Simulation summary

aluminum niobate (#15) by DFT-PBEsol → average nearest-neighbor distance at the 8-coordinate Al site 2.206 angstrom